{"formula": "rhombohedral Al4P2AsSb", "sg": "R3m", "xc": "r2SCAN0", "calculated band gap [eV]": 1.69}